First-principles data

r2SCAN+rVV10 run on MoCl₅ on clean Si(100)-p(2×2) with buckled dimers, coverage 0.85 per nm², reacted: split into MoCl3 (on Si) and 2 × Cl (on Si), 2 Mo-Cl bonds opened (remark: this method missed its lab check; other products may be lower) finished: reaction energy for chemisorption from the gas, with reaction at the surface (negative = exothermic) = -5.46 eV
r2SCAN+rVV10 run on atomic O adsorbed on amorphous SiO2 with 2.1 OSiMe3 and 2.1 OH per nm², coverage 0.69 per nm², reacted: CH3O (with CH3 from the surface, on Si) (remark: not checked against measurements; one small patch, and a learned potential made the glass; the surface is metastable, as it has a lower form; other products may be lower) finished: reaction energy for chemisorption from the gas, with reaction at the surface (negative = exothermic) = -5.37 eV